First-principles data

the gas-phase dissociative ionization e⁻ + GeMe3(OSiH3) → GeMe3 + SiH3O⁺ (rearranged) + 2 e⁻ was studied in B2GP-PLYP-D3(BJ)//ωB97X-D3(BJ) (remark: not checked against measurements), where its reaction threshold energy from thermochemistry at 0 K equals 11.02 eV. Within B2GP-PLYP-D3(BJ)//ωB97X-D3(BJ), the ionizing electron–CoF$_2$(NH$_2$) collision producing CoF$_2$ + NH$_2$⁺ + 2e in the gas phase (remark: not checked against measurements) is found to have a reaction threshold energy from thermochemistry at 0 K of 12.48 eV. the reaction HfCl(NH$_2$)(g) + e⁻ → Hf(NH$_2$)(g) + Cl⁻(g) was studied in r2SCAN-D4//ωB97X-D3(BJ) (remark: not checked against measurements; the spin-orbit correction may lower a closed shell slightly too much), where its reaction threshold energy from thermochemistry at 0 K equals 1.74 eV. the gas-phase ion-pair formation e⁻ + ZnClBr → ZnBr⁺ + Cl⁻ + e⁻ was studied in CCSD(T)//ωB97X-D3(BJ) (remark: not checked against measurements), where its reaction threshold energy from thermochemistry at 0 K equals 9.55 eV.